DFT results

Crystal	Space group	System	Theory	Remark	Result
cubic Pb2TiSnO6 (lead titanium tin oxide)	Fm-3m, cubic	-	LAK	-	direction-averaged hole mass m_h (harmonic mean) 0.590 m_0
tetragonal ordered Ba0.5Sr0.5HfO3	P4/mmm, tetragonal	under uniaxial strain of -2% in the [010] direction	PBE	doubtful	direction-averaged hole mass m_h (harmonic mean) 1.237 m_0
Ta2O5	Pbam	+2.4% shear strain between [100] and [010]	PBEsol	doubtful	direction-averaged hole mass m_h (harmonic mean) 5.958 m_0
monoclinic ordered Sn0.5Si0.5O2	Pc, monoclinic	biaxially strained by +1.5% in the (001) plane	PBEsol	doubtful	direction-averaged hole mass m_h (harmonic mean) 5.287 m_0
rhombohedral ordered Sc0.6In0.4N	R-3m, rhombohedral	2 GPa	PBE	-	direction-averaged hole mass m_h (harmonic mean) 0.406 m_0
orthorhombic Pb3ZrTi2O9 (lead zirconium titanium oxide)	Pmm2, orthorhombic	under biaxial strain of +2% in the (001) plane, other dimensions fixed	GLLB-SC	doubtful	direction-averaged hole mass m_h (harmonic mean) 0.690 m_0
monoclinic Li2NiZrO4 (lithium nickel zirconium oxide)	C2/m, monoclinic	-	PW91	-	direction-averaged hole mass m_h (harmonic mean) 1.390 m_0; max. atomic spin moment m_s 1.528 Bohr magnetons
BaPbTi2O6	Pmm2	+4.5% shear strain between [001] and [010]	PBEsol	doubtful	direction-averaged hole mass m_h (harmonic mean) 0.896 m_0